DFT results

According to Boltzmann equation in r2SCAN, Hf2CoCuSn2 [I-42d] (temperature: 300) has an orientationally averaged κ_lat at 300 K from r2SCAN of 12.0 W/m·K, a 300 K lattice thermal conductivity (LTC) in the lowest-κ direction from r2SCAN Boltzmann transport calculations of 11.95 W/m·K, a lattice thermal conductivity anisotropy ratio κ_max/κ_min at 300 K (BTE, r2SCAN) of 1.01, an average relative linewidth ⟨Γ/ω⟩ at 300 K from the r2SCAN phonon Boltzmann equation of 0.57 % and a coherence fraction κC/(κP + κC) at 300 K from r2SCAN BTE calculations of 2.33 %.